compound & space group & system & functional & remark & result \\
\hline
rhombohedral ordered CdS0.8Te0.2 & R-3m, no. 166 & - & LDA (VWN) & - & DOS near EF (about ±0.2 eV) 0.146 states/eV per atom \\
cubic PdSi & F-43m, no. 216 & at 12 GPa & DFT-PBE & - & DOS near EF (about ±0.2 eV) 0.402 states/eV per atom; average Fermi velocity 10.39 10⁵ m/s \\
tetragonal Co2PtPd2Si5 & P4mm, no. 99 & - & TPSS & - & DOS near EF (about ±0.2 eV) 0.483 states/eV per atom \\
L10 PtZn & P4/mmm, no. 123 & +1% biaxial (001) strain at constant perpendicular cell length & DFT-PBE & - & DOS near EF (about ±0.2 eV) 0.219 states/eV per atom; average Fermi velocity 11.02 10⁵ m/s; energy difference ΔE with respect to the unstrained lattice 2.768 meV/atom; mean biaxial stress (tension positive) 3.608 GPa \\
NbWMoS6 & Cm & +1.5% biaxial strain in the (010) plane & r2SCAN+D3(BJ) & - & DOS near EF (about ±0.2 eV) 0.299 states/eV per atom; energy difference ΔE with respect to the unstrained lattice 3.129 meV/atom; mean biaxial stress (tension positive) 2.005 GPa \\
δ-HfN & - & - & LAK & - & DOS near EF (about ±0.2 eV) 0.301 states/eV per atom; average Fermi velocity 10.95 10⁵ m/s \\
hexagonal Hg2AsF & P-6m2, no. 187 & (0001) plane strained biaxially by -1.5% & PBE+D3(BJ) & - & DOS near EF (about ±0.2 eV) 0.250 states/eV per atom; average Fermi velocity 6.206 10⁵ m/s \\
orthorhombic Si2CGe & Pmn2_1, no. 31 & - & DFT-PBEsol & - & DOS near EF (about ±0.2 eV) 0.132 states/eV per atom \\
monoclinic CaHfMn4Si4 & C2/m, no. 12 & - & DFT-PBE & - & DOS near EF (about ±0.2 eV) 0.510 states/eV per atom; near-EF spin polarization 12.64 %; maximum spin magnetic moment on a single atom 1.827 μB \\
monoclinic Ti3IrSi4 & Pm, no. 6 & +1% biaxial (001) strain at constant perpendicular cell length & DFT-PBEsol & - & DOS near EF (about ±0.2 eV) 0.562 states/eV per atom; energy difference ΔE with respect to the unstrained lattice 3.227 meV/atom; mean biaxial stress (tension positive) 3.860 GPa \\
orthorhombic FeMnPdNi & Pmmm, no. 47 & - & DFT-PBE & - & DOS near EF (about ±0.2 eV) 1.036 states/eV per atom; average Fermi velocity 3.000 10⁵ m/s; near-EF spin polarization -57.85 %; maximum spin magnetic moment on a single atom 3.486 μB \\
MoPAs & Cmc21 & +2.4% uniaxial strain along [100] & DFT-r2SCAN & - & DOS near EF (about ±0.2 eV) 0.182 states/eV per atom; energy difference ΔE with respect to the unstrained lattice 6.566 meV/atom; axial stress under uniaxial loading (tensile positive) 5.504 GPa \\
orthorhombic ZrTi2VSi4 & Pmmm, no. 47 & at 20 GPa & DFT (LDA) & - & DOS near EF (about ±0.2 eV) 0.568 states/eV per atom \\
cubic YSn3 & - & - & PBEsol+SOC & - & DOS near EF (about ±0.2 eV) 0.567 states/eV per atom \\
NbSSe & - & 2D sheet, biaxial in-plane strain ε = +0.5% & DFT-r2SCAN & - & DOS near EF (about ±0.2 eV) 0.935 states/eV per atom \\
trigonal Ag2AuAl & P3m1, no. 156 & at 2.5 GPa & DFT (LDA) & - & DOS near EF (about ±0.2 eV) 0.199 states/eV per atom; average Fermi velocity 10.66 10⁵ m/s \\
tetragonal W4TiN5 & I4/m, no. 87 & at 3 GPa & vdW-DF2 & - & DOS near EF (about ±0.2 eV) 0.514 states/eV per atom \\
NbN & Fm-3m & - & r2SCAN+rVV10 & - & DOS near EF (about ±0.2 eV) 0.463 states/eV per atom; average Fermi velocity 8.396 10⁵ m/s \\
In2Sb2Se3Te3 & Imm2 & - & DFT-PBEsol & doubtful & DOS near EF (about ±0.2 eV) 0.378 states/eV per atom \\
B2 AuZn & Pm-3m & - & DFT-PBE & - & DOS near EF (about ±0.2 eV) 0.238 states/eV per atom; average Fermi velocity 14.58 10⁵ m/s; unscreened plasma energy averaged over polarisation directions 9.494 eV; ⟨ρλ⟩ (orientational average) 8.180 10⁻¹⁶ Ω m² \\
Ta2B & I4/mcm & - & DFT (LDA) & - & DOS near EF (about ±0.2 eV) 0.482 states/eV per atom \\
tetragonal LiLaIn6 & P4/mmm, no. 123 & +3% [110] uniaxial strain & DFT-r2SCAN & - & DOS near EF (about ±0.2 eV) 0.465 states/eV per atom \\
Fe2PtNi & Pmmm & - & DFT-r2SCAN & - & DOS near EF (about ±0.2 eV) 0.560 states/eV per atom; average Fermi velocity 4.882 10⁵ m/s; near-EF spin polarization -51.65 %; maximum spin magnetic moment on a single atom 3.013 μB \\
tetragonal HfZrAs3Se & P4mm, no. 99 & - & DFT-PBE & - & DOS near EF (about ±0.2 eV) 0.191 states/eV per atom \\